First-principles data

BEEF-vdW predicts that In2Sc2AlN5 (#160) has an electron effective mass of 0.41 electron masses.

DFT-LDA gives TlO3Cl (#160) (remark: without LO-TO splitting) a highest zone-center phonon of 920 cm⁻¹.

HISS predicts that Co3NiSi8 (Pm-3m) (+1.5% biaxial strain in the (110) plane) has a calculated band gap of 0.00 eV.

r²SCAN gives Sr2PtZnN (#123) a phonon-limited resistivity at 300 K of 15.6 μΩ cm.